BaAg4Sb2 (P42/mnm, tetragonal), (100)-oriented surface, 4.2 Å film by vdW-DF3-opt2 (remark: doubtful) => work function φ 4.16 eV
Sc6Zr2O (C2/m), (100) surface, 17.4 Å film by LDA => work function φ 3.54 eV
Ni3Au2CuSn6 (P-31m, trigonal), (11-20)-oriented surface, 7.0 Å film by r²SCAN => work function φ 4.23 eV
Ag8Cu, (100)-oriented slab, about 9 Å thick ({731} on the underlying cubic axes) by r²SCAN => work function φ 4.14 eV